Calculated properties

Crystal & Case & Method & Remark & Result \\
\hline
amorphous indium-gallium oxide (1:1 In:Ga) & O atom (of a hydroxyl; neighbours In at 2.18 Å (which has 5 O), In at 2.18 Å (6 O), In at 2.39 Å (6 O); H at 0.976 Å; 0.98 Å from the defect) at interstitial H (charge +1; as a hydroxyl; nearest metals In at 2.5 Å, In at 2.6 Å, In at 2.7 Å, Ga at 2.8 Å and Ga at 2.8 Å) & LAK on r²SCAN geometries & such values missed their lab check; a learned potential made the glass; includes a lasting rearrangement of the glass & quadrupole coupling C_Q of ¹⁷O -5.61 MHz; field-gradient asymmetry η 0.49 \\
amorphous indium-zinc oxide (5:1 In:Zn) & O atom (bonded to 3 In; to 4 In without the defect; 3.67 Å from the defect) at interstitial H (charge -1; as a hydroxyl; nearest metals In at 2.5 Å, In at 2.5 Å, In at 2.6 Å, In at 2.9 Å and In at 2.9 Å) & HSE06 on r²SCAN geometries & such values missed their lab check; a learned potential made the glass; the structure isn't a minimum in HSE06; it may ionize in a larger cell; metals trap two of the electrons, and in HSE06 such forms are almost never as stable as charge +1; includes a lasting rearrangement of the glass & quadrupole coupling C_Q of ¹⁷O 3.69 MHz \\
amorphous gallium-zinc oxide (5:1 Ga:Zn) & O atom (bonded to 2 Ga and 1 Zn; 2.49 Å from the defect) at interstitial H (charge -1; as a hydroxyl; nearest metals Ga at 2.3 Å, Zn at 2.4 Å, Ga at 2.6 Å, Ga at 3.1 Å and Zn at 3.2 Å) & LAK on r²SCAN geometries & such values missed their lab check; a learned potential made the glass; metals trap two of the electrons & quadrupole coupling C_Q of ¹⁷O -2.22 MHz \\
amorphous In-Ga oxide (In:Ga = 2:1) & O atom (bonded to 4 In; 3.99 Å from the defect) at interstitial H (charge -1; as H on metal; nearest metals Ga at 1.6 Å, In at 2.1 Å, In at 2.6 Å, In at 3.2 Å and In at 3.5 Å) & HSE06 on r²SCAN geometries & such values missed their lab check; a learned potential made the glass; usually not the lowest form at this charge & quadrupole coupling C_Q of ¹⁷O 4.45 MHz \\